Calculated properties

| Compound | Symmetry | System | Theory | Result |
|---|---|---|---|---|
| Ba2Pt4InSn | No. 164 | - | DFT-PBEsol | lowest optical phonon at the zone centre (negative if imaginary) 25.37 cm⁻¹ |
| Rb3TaSe2Po2 | Fmm2 | - | DFT (LDA) | formation energy -0.9 eV/atom |
| CrWN2 | No. 8 | In_Cr, sublattice concentration 1/8 | MACE-MPA-0 (machine-learned potential) | substitution energy 2.9 eV |
| Rb2K4Tl2SeCl7 | No. 12 | pair in the close arrangement | MACE-MPA-0 (machine-learned potential) | interaction energy of the pair (negative for attraction) 0.527 eV |